* Hg1 Mg1 S2 (Pmc2_1, No. 26): DFT-LDA total energy with respect to the P-4m2 structure -0.68 meV per atom
* Al1 Ga1 P2 (I-42d, No. 122): MS2 total energy with respect to the P-4m2 structure -0.42 meV per atom
* Al1 Ga1 N2 (P3m1, No. 156): DFT (PBEsol) total energy with respect to the P-4m2 structure -7.79 meV per atom
* Cd2 S1 Se1 (I-42d, No. 122): r2SCAN meta-GGA total energy with respect to the P-4m2 structure -2.96 meV per atom